Compound & Symmetry & System & Functional & 50% quantile of the κ_L-weighted phonon frequency distribution [cm⁻¹] & 90% quantile of the κ_L-weighted phonon frequency distribution [cm⁻¹] \\
\hline
InNaSi2O6 pyroxene & - & at T = 300 K & r2SCAN & 68 & 317 \\
Co2NiSiO4 & No. 8 & at T = 600 K & r2SCAN+U & 65 & 153 \\
In3AsP2 & No. 9 & at T = 300 K & r2SCAN+rVV10 & 37 & 74 \\
Ag2InGaO4 & P-3m1 & at 300 K & r2SCAN & 76 & 195 \\
CaMnGe & P4/nmm & at 300 K & r2SCAN & 79 & 174 \\
ZrSe2 & No. 11 & at T = 300 K & r2SCAN & 54 & 135 \\
MnSbSe4 & No. 10 & at T = 300 K & r2SCAN+rVV10 & 51 & 100 \\
D022 Al3Ti & - & at T = 600 K & r2SCAN & 205 & 293 \\
MnZnCu2S4 & No. 121 & at T = 300 K & r2SCAN & 43 & 79 \\
RbGeIO6 & No. 149 & at T = 300 K & r2SCAN & 89 & 277 \\
K3Fe2O4 & Fdd2 & at 300 K & r2SCAN+U & 58 & 155 \\
IrNiAgF6 & No. 163 & at T = 600 K & r2SCAN+U & 46 & 146 \\
CaPt(BO3)2 & R-3 & at 300 K & r2SCAN & 83 & 168 \\
TiPdNi2O6 & No. 146 & at T = 600 K & r2SCAN+U & 80 & 192 \\
HgMg2Te3 & No. 9 & at T = 300 K & r2SCAN+rVV10 & 18 & 72 \\
CdMgSe2 & No. 160 & at T = 300 K & r2SCAN+rVV10 & 37 & 90 \\